Calculated properties

r2SCAN+rVV10 gives trimethylindium adsorbed on a full inhibitor layer of (dimethylamino)trimethylsilane (bound by SiMe3(NMe2) + H* → SiC3H9* + C2H7N; 2.5 per nm²), less one molecule per cell, on a-HfO2 with an OH site density of 6.7 sites/nm² (cell footprint 1.19 nm²) (remark: one patch of a glass that a learned potential made) a closest In···O contact, In of the molecule to O of the surface of 2.36 angstrom, a z-position of the precursor In relative to the top heavy atom of the undisturbed layer of -3.2 angstrom and a net Bader charge on the adsorbed molecule of -0.05 e.